Simulation summary

According to r²SCAN with semicore states, an O atom (bonded to 3 In at 2.09 to 2.17 Å) in amorphous InGaZnO4 of low density (5.53 g/cm³) (defect-free, quenched sample 1) (remark: such values missed their lab check; a learned potential made the glass) has a quadrupole coupling C_Q of ¹⁷O of 5.91 MHz.